Calculated properties

Co (cobalt) [P6_3/mmc], freestanding (10-10) thin film (t = 1.7 nm), slab of 16 atomic layers cleaved to leave Co 0.71 Å above the underlying plane on each face; RPBE on rescaled PBEsol geometries (remark: not checked against measurements); excess energy over the bulk crystal (0 K): 0.159 eV/atom; excess energy per nominal surface area (0 K): 2.00 J/m²
the reactant complex of the gas-phase abstraction Rh(Me-amd)(CO)2 + CH3 → Rh(CH3NC(CH2)NCH3)(CO)2 + CH4, doublet; Me-amd: N,N'-dimethylacetamidinate; PW6B95-D3(BJ)//ωB97X-D3(BJ) (remark: not checked against measurements); enthalpy at 298 K relative to the separated reactants: -6.0 kJ/mol